First-principles data

formula & symmetry & system & method & remark & result \\
\hline
Ag9In5 & No. 156 & Cd(In) defect (site 4 of 5), with 6.67% cadmium & DFT-r2SCAN & - & cell parameter a 3.039 Å; lattice constant c 35.48 Å; avg. dopant–NN distance (6 neighbors) 3.148 Å; per-atom volume change ΔV/V0 0.051 % \\
In5AlN5As & No. 1 & - & DFT-r2SCAN & - & cell parameter a 3.535 Å; b 6.248 Å; lattice constant c 9.569 Å \\
PtNiCu2 & No. 119 & Co(Cu) defect (site 1 of 2), with 10% cobalt & DFT-PBEsol & - & cell parameter a 3.659 Å; lattice constant c 7.210 Å; avg. dopant–NN distance (12 neighbors) 2.565 Å; per-atom volume change ΔV/V0 -0.248 % \\
ZrSiO4 & I41/amd & H substituting for O, 1 in 24 & DFT-HSE06 & - & cell parameter a 6.622 Å; lattice constant c 6.014 Å; mean nearest-neighbor distance dNN of the dopant site 1.469 Å; per-atom volume change ΔV/V0 0.927 % \\
Ti8C5 & No. 166 & Br(C) defect (site 2 of 3), sublattice concentration 1/10 & DFT-r2SCAN & - & cell parameter a 6.257 Å; lattice constant c 15.04 Å; avg. dopant–NN distance (6 neighbors) 2.396 Å; per-atom volume change ΔV/V0 5.798 % \\
Zn3In2Ge3N8 & Pm & O substituting for N (site 2 of 8), 1 in 16 & DFT-r2SCAN & - & cell parameter a 5.763 Å; b 3.265 Å; lattice constant c 10.74 Å; avg. dopant–NN distance (4 neighbors) 2.114 Å; per-atom volume change ΔV/V0 1.536 % \\
Sr3ScCrO6 & No. 167 & - & DFT-r2SCAN & not the ground state & cell parameter a 9.693 Å; lattice constant c 10.91 Å \\
Sc7Te & No. 63 & Br(Te) defect, sublattice concentration 1/4 & DFT-r2SCAN & - & cell parameter a 3.586 Å; b 11.59 Å; lattice constant c 18.62 Å; avg. dopant–NN distance (11 neighbors) 3.129 Å; per-atom volume change ΔV/V0 -0.810 % \\
stannite Cu2HgSiTe4 & I-42m & Se substituting for Te, 1 in 16 & DFT-r2SCAN & - & cell parameter a 6.134 Å; lattice constant c 11.76 Å; avg. dopant–NN distance (4 neighbors) 2.510 Å; per-atom volume change ΔV/V0 -1.263 % \\
LiFeTi2O6 & R3 & Zn substituting for Li, 1 in 4 & DFT-r2SCAN & not the ground state & cell parameter a 5.039 Å; lattice constant c 13.79 Å; avg. dopant–NN distance (6 neighbors) 2.122 Å; per-atom volume change ΔV/V0 0.673 % \\
YGa2AlN4 & No. 25 & - & DFT-HSE06 & - & cell parameter a 3.292 Å; b 6.840 Å; lattice constant c 4.443 Å \\
Zr6CoSi2 & No. 157 & Pt(Co) defect, sublattice concentration 1/6 & DFT-r2SCAN & - & cell parameter a 7.517 Å; lattice constant c 3.556 Å; avg. dopant–NN distance (6 neighbors) 2.702 Å; per-atom volume change ΔV/V0 0.739 % \\
SnGeO3 & Cmcm & - & rev-vdW-DF2 & - & cell parameter a 2.940 Å; b 11.32 Å; lattice constant c 7.570 Å; mass per unit volume 6.306 g/cm³; average nearest-neighbor distance 2.015 Å; Ge–neighbour distance averaged over the 6 closest atoms 1.949 Å \\
Ga5AlP5As & No. 1 & S(P) defect (site 4 of 5), sublattice concentration 1/10 & DFT-r2SCAN & - & cell parameter a 3.866 Å; b 6.889 Å; lattice constant c 10.22 Å; avg. dopant–NN distance (4 neighbors) 2.440 Å; per-atom volume change ΔV/V0 0.676 % \\
Y5Ir3 & No. 193 & Lu(Y) defect (14-fold site), sublattice concentration 1/20 & DFT-r2SCAN & - & cell parameter a 8.301 Å; lattice constant c 6.242 Å; avg. dopant–NN distance (14 neighbors) 3.199 Å; per-atom volume change ΔV/V0 -0.406 % \\
Mg2TaN3 & No. 12 & - & DFT-r2SCAN & - & cell parameter a 5.350 Å; b 9.251 Å; lattice constant c 5.351 Å \\